Q: What does PBEsol give for Ti2Nb2CrN5 (R-3m) (14% unlike-species pairs, R-3m ordering)?
A: The volume is 9.6 Å³/atom.

Task: estimate the PBEsol result for Sc3Ru2Ga (P4/mmm) (-1% biaxial strain parallel to (001)).
Answer: volume 16.5 Å³/atom